DFT results

compound; case; method; remark; result
H2 adsorbed on the Si-terminated TaSi2(10-12) surface pre-covered by 5.2 Cl nm⁻²; 1.53 nm² cell; rev-vdW-DF2; -; "Bader net charge Q_ads -0.01 e; adsorption-induced work function shift Δφ 0.00 eV; highest harmonic wavenumber of the adsorbate 4269 1/cm"
interstitial H near the interface of SiO2 on GaN(1-100); 0.9 Å into the amorphous SiO2 from interface 2, bonded to 1 O at charge +1, bonded to 1 Si at charge -1, Fermi level at the VBM of GaN, against H2 molecules; r2SCAN meta-GGA; "one site in one model; its depth differs with its charge; not checked against measurements"; ΔHf (q = -1) 3.10 eV
β-Si3N4(0001) with 6.0 NH2 and 6.0 NH per nm²; band of the symmetric N-H stretch of weakly hydrogen-bonded NH2 bonded to Si (3 modes per cell) at the reacting site before the step N-H* + SiPh(OMe)3 → N-SiPh(OMe)2* + MeOH, 1.5 nm² cell; GGA-PBEsol; such values missed their lab check in r2SCAN+rVV10; mean harmonic wavenumber weighted by IR intensity 3366 1/cm
bilayer of WSiGeN4 (N-Ge-N-W-N-Si-N from the bottom) on WSi2N4 in AbBcBbA BcCaCcB stacking; sites lettered from the bottom, anions in capitals, strained to a common lattice; rev-vdW-DF2 with spin-orbit coupling; not checked against measurements; computed band gap 1.15 eV
bare amorphous InGaZnO4; one impact of a neutral 15 eV Ar atom, incident along the normal, aimed at a point 0.1 Å from the middle of the widest gap between the top atoms, on a line that passes 1.13 Å from O 1.8 Å below the top and 1.83 Å from Zn 2.4 Å below the top, slab at 0 K; r²SCAN molecular dynamics; "the total energy wasn't well conserved; one trajectory, not a mean; a learned potential made the glass"; "E_kin of the remaining atoms at the final time step (342 fs) 4.45 eV; ΔPE at the last time step (342 fs) 6.03 eV; final energy loss to the surrounding solid through damping after 342 fs 2.37 eV"
aqueous Ge(OGeH3)2(OH)-OGeH3 + HF2⁻ reaction (Ge–O cleavage, GeO2 cluster model); 3 further explicit waters, etchant at 1 mol/L, associative path; PBE0-D3(BJ)/SMD//B3LYP-D4; "this method missed its lab check; no saddle was found, so a constrained structure stands in for it"; ΔG(TS3, Ge–O cleavage) vs. separated reactants at 25 °C 35.9 kJ mol⁻¹
near-interfacial nitrogen vacancy in the HfO2/GaN(0001) system; 3.5 Å into the GaN from interface 2, the N face, (000-1), of GaN against HfO2, at a site bonded to 4 Ga; HSE06 hybrid DFT; "one site in one model; one charge is only metastable; this method missed its lab check; includes rebonding"; "ET,vert(+1→0) − EV(GaN) 3.91 eV; E_rel (q: +1 → 0, after the vertical transition) 0.64 eV; ET,vert(0→+1) − EV(GaN) 2.28 eV; E_rel (q: 0 → +1, after the vertical transition) 0.99 eV; mass-weighted structural difference between the equilibrium geometries in charge states +1 and 0 9.0 amu^½ Å"
(010)-oriented monoclinic HfO2 between two (001)-oriented TiN electrodes with O added at an areal density of 7.5 nm⁻²; "N atom (bonded to 4 Ti at 1.97 to 2.21 Å; 2.4 Å from the defect's centre; 0.5 Å into the electrode from the electrode's outer plane) at interstitial F (0.6 Å outside the electrode's outer plane) in a stack"; r2SCAN meta-GGA; "one small model of the interface; includes a wider rearrangement of the stack; atoms move off their sites"; nitrogen net charge from Bader partitioning of the ground-state density -1.43 e
(100) HfF4; reaction Hf* + F* + NH3(g) → Hf(NH2)* + HF(g) at a top Hf atom (originally bonded to 6 F), 1.52 nm² cell; rev-vdW-DF2//r²SCAN+rVV10; not checked against measurements; reaction energy for uptake of the ligand 0.71 eV
amorphous SiO2 surface model (OH coverage = 4.1 nm⁻²); "band of the antisymmetric C-H stretch of CH2 bonded to C and Si (mixed with the antisymmetric C-H stretch of CH2 bonded to two C; one mode per cell) at the reacting site after the step O-H* + O-Si(nPr)Cl2* → (O)2Si(nPr)Cl* + HCl (earlier: Si(nPr)Cl3 binds at O-H and loses Cl as HCl), 1.5 nm² cell"; rev-vdW-DF2; "not checked against measurements; one small patch, and a learned potential made the glass; the product may have lower forms"; IIR per cell (E ⊥ surface) 0.2 km/mol
wurtzite gallium mononitride; F_i–Li_Ga complex, charge -2, spin 1/2, about Cs symmetry, nucleus: F with 1 Li at 1.76 Å, part of the defect, 2.18 Å from the atom with the most spin; PBEsol on HSE06 geometries; in a test radical the isotropic part was over 25% off the all-electron value; "isotropic ¹⁹F hyperfine coupling constant 182 MHz; ¹⁹F axial hyperfine parameter (A∥ − a_iso)/2 203 MHz"
gas-phase silylation MoH2Cp2 + Si2Cl6 → MoH(SiCl3)Cp2 + SiHCl3; -; transition-state theory with Eckart tunneling on PBE0-D3(BJ)//ωB97X-D3(BJ); "not checked against measurements; part of the path wasn't followed, so the barrier may be higher"; "base-10 logarithm of the limiting high-pressure rate constant k∞ in cm³ molecule⁻¹ s⁻¹ at 100 °C -25.4; base-10 logarithm of the limiting high-pressure rate constant k∞ in cm³ molecule⁻¹ s⁻¹ at 200 °C -23.4; base-10 logarithm of the limiting high-pressure rate constant k∞ in cm³ molecule⁻¹ s⁻¹ at 300 °C -22.1; base-10 logarithm of the limiting high-pressure rate constant k∞ in cm³ molecule⁻¹ s⁻¹ at 400 °C -21.2"
TS2 of the H2O2-mediated Ti-O bond cleavage in water for the TiO2 model cluster Ti(OH)2F-OTi(OH)3, with no O-O cleavage in H2O2; "3 further explicit waters, etchant at 1 mol/L, a path on which the metal first binds the new group; at this point: H transfer"; ωB97M-V/SMD//B3LYP-D4; -; Wiberg bond index of the Ti–O bond to the leaving group 1.07
zincblende gallium monophosphide; H_i center, net spin 0 μB at charge +1 and 1 μB at charge 0, in a metastable form at charge 0; r2SCAN meta-GGA; "one charge is never the lowest (negative U); other motions may carry the capture; such barriers missed their lab check, and real ones can be far lower"; nonradiative electron capture barrier in the Marcus approximation, charge state +1 before capture 0.04 eV
the reaction N2H4* → NH2NH* + H* on Rh(211) precovered with 1.7 (EtCp) per nm²; 1.78 nm² cell; optB88-vdW//rev-vdW-DF2; "the same calculation in rev-vdW-DF2 missed its lab check on clean surfaces' barriers; any barrier to entering the layer is left out"; ETS relative to the gas-phase reactant -0.74 eV
In-Ga-O in the amorphous phase (In:Ga at. ratio 2:1); "O atom (neighbours Ga at 1.91 Å (which has 5 O), In at 2.04 Å (5 O), In at 2.07 Å (5 O); 3.92 Å from the defect) at an O vacancy (charge +2; the missing O was bonded to 3 In and 1 Ga; nearest metals Ga at 1.8 Å, In at 2.1 Å, In at 2.1 Å, In at 2.6 Å and Ga at 3.8 Å)"; LAK on r²SCAN geometries; "such values missed their lab check; a learned potential made the glass; includes a lasting rearrangement of the glass"; "C_Q(¹⁷O) 4.67 MHz; EFG asymmetry parameter η 0.80"